First-principles data

- BeZnTe2 [P-4m2]: OFR2 energy of mixing from ZnTe and BeTe in the F-43m structure 16.67 meV/atom